Simulation summary

TiRhPdCu (Pmmm), neutral Ti vacancy, 32-atom cell, from the pure elements
functional: r2SCAN+SOC
remark: doubtful: it includes the strain energy of another functional's geometry
E_form: 3.0 eV

Sr4SbBr5 (C2/m), neutral Br vacancy (site 3 of 3), 30-atom cell, from the pure elements
functional: MACE-MPA-0 (machine-learned potential)
E_form: 3.8 eV

La2Rh4CuSn3 (P-4m2), neutral Sn-on-Rh antisite (site 3 of 3), 30-atom cell, from the pure elements
functional: r2SCAN+SOC
remark: doubtful: it includes the strain energy of another functional's geometry
E_form: 0.8 eV

monoclinic CoPt3Ni2 (C2/m), V_Ni⁰ defect (site 3 of 3), 36-atom supercell, referenced to the pure elements
functional: BEEF-vdW
remark: doubtful: it includes the strain energy of another functional's geometry
E_form: 1.0 eV